Simulation summary

LDA gives the YGeS(101) surface in P4/nmm (d_slab = 13.7 Å) (remark: doubtful: it includes the strain energy of another functional's geometry) a surface energy per unit area of 1.0 J/m^2. GGA-PBEsol predicts that the ordered Sr0.5Ca0.5Sn3(10-11) surface in R-3m (d_slab = 11.5 Å) has a surface energy per unit area of 0.5 J/m^2. r²SCAN predicts that the (10-11) facet of magnesium yttrium arsenide Mg2YAs2 in P-3m1 (d_slab = 13.1 Å) has a surface energy per unit area of 0.7 J/m^2. HSE predicts that the (001) surface of TaNb3O8 in Immm (7.0 Å film) (remark: doubtful: it includes the strain energy of another functional's geometry) has a surface energy per unit area of 1.2 J/m^2. MACE-MPA-0 (machine-learned potential) predicts that the (100) facet of scandium iron silicide ScFeSi in I4/mmm (d_slab = 5.8 Å) has a surface energy per unit area of 1.8 J/m^2. r²SCAN predicts that the (110) surface of tetragonal CeC2 in I4/mmm (10.5 Å film) has a surface energy per unit area of 0.8 J/m^2. r²SCAN+D4 predicts that the ordered ZnSe0.5Te0.5(010) surface in Cm (d_slab = 8.3 Å) (remark: doubtful: it includes the strain energy of another functional's geometry) has a surface energy per unit area of 0.4 J/m^2. HSE predicts that the (010) facet of calcium bismuth oxide CaBi2O4 in Fdd2 (d_slab = 8.9 Å) (remark: doubtful: it includes the strain energy of another functional's geometry) has a surface energy per unit area of 0.4 J/m^2. MACE-MPA-0 (machine-learned potential) gives the (001) facet of tantalum vanadium germanide TaV2Ge6 in C222 (d_slab = 13.2 Å) a surface energy per unit area of 1.1 J/m^2. GGA-PBEsol predicts that the Pd2TeSe6(0001) surface in P-31m (d_slab = 9.7 Å) has a surface energy per unit area of 0.3 J/m^2. MACE-MPA-0 (machine-learned potential) gives the intermetallic CaPtAl(010) surface in Pbcm (d_slab = 15.1 Å) a surface energy per unit area of 1.2 J/m^2. LDA predicts that the (110) surface of V2In in I4/mmm (6.7 Å film) (remark: doubtful: it includes the strain energy of another functional's geometry) has a surface energy per unit area of 2.1 J/m^2. r²SCAN predicts that the (10-10) facet of cesium vanadium molybdenum oxide CsVMo2O8 in P-3m1 (d_slab = 9.8 Å) has a surface energy per unit area of 1.0 J/m^2. GGA-PBEsol gives the intermetallic Ti4AuIn3(110) surface in P4/mmm (d_slab = 6.2 Å) a surface energy per unit area of 1.5 J/m^2. PET-OMAD-S (machine-learned potential) gives the (11-20) facet of calcium yttrium copper germanide CaYCu2Ge2 in P-3m1 (d_slab = 8.4 Å) a surface energy per unit area of 1.3 J/m^2. PET-MAD-S 1.6 (machine-learned potential) predicts that the intermetallic Ta2AuAl(100) surface in I4/mmm (d_slab = 9.7 Å) has a surface energy per unit area of 2.4 J/m^2.